First-principles data

When Zr3O (space group R-3c, No. 167) is calculated with r2SCAN + Boltzmann transport with electron-phonon scattering (remark: this method missed its lab check on Hall coefficients for a constant mean free path; so anisotropic that a polycrystal's value can lie far from the mean), the ordinary low-field Hall coefficient RH for B ∥ a at 295 K (negative for electrons) is -7.04 ×10⁻¹⁰ m³/C, the low-field ordinary Hall coefficient RH at 295 K for B ∥ c is 1.79 ×10⁻¹⁰ m³/C, the directionally averaged low-field Hall coefficient R0 at T = 295 K is -4.10 ×10⁻¹⁰ m³/C and the lattice-scattering-limited Hall mobility at 295 K based on averages over directions is 7.3 cm² V⁻¹ s⁻¹.
When Li2PdSb (space group F-43m, No. 216) (r2SCAN-relaxed structure) is calculated with LAK + Boltzmann transport with a constant mean free path (remark: the same calculation in r2SCAN missed its lab check), the ordinary low-field Hall coefficient RH at 295 K (negative for electrons) is 2.57 ×10⁻¹⁰ m³/C.
When ZrNbP (space group Pnma, No. 62) (r2SCAN cell and atomic positions, with c > a > b) is calculated with HSE06 + Boltzmann transport with a constant relaxation time (remark: the same calculation in r2SCAN missed its lab check on Hall coefficients for a constant mean free path), the ordinary low-field Hall coefficient RH for B ∥ a at 295 K (negative for electrons) is -3.71 ×10⁻¹⁰ m³/C, the ordinary RH at 295 K (H ∥ b, low-field limit, negative if electron-like) is -7.07 ×10⁻¹⁰ m³/C, the low-field ordinary Hall coefficient RH at 295 K for B ∥ c is -7.80 ×10⁻¹⁰ m³/C and the directionally averaged low-field Hall coefficient R0 at T = 295 K is -6.19 ×10⁻¹⁰ m³/C.
When Zr3Al2 (space group P42/mnm, No. 136) (r2SCAN-relaxed structure) is calculated with HSE06 + Boltzmann transport with a constant mean free path (remark: the same calculation in r2SCAN missed its lab check; so anisotropic that a polycrystal's value can lie far from the mean), the ordinary low-field Hall coefficient RH for B ∥ a at 295 K (negative for electrons) is 0.874 ×10⁻¹⁰ m³/C, the low-field ordinary Hall coefficient RH at 295 K for B ∥ c is 7.21 ×10⁻¹⁰ m³/C and the directionally averaged low-field Hall coefficient R0 at T = 295 K is 2.98 ×10⁻¹⁰ m³/C.